First-principles data

crystal, symmetry, functional, Bader volume averaged over Lu sites [Å³], Bader volume averaged over Ni sites [Å³], Bader volume averaged over As sites [Å³]
LuNi4As2, P42/mnm, r²SCAN, 13.6, 11.7, 17.1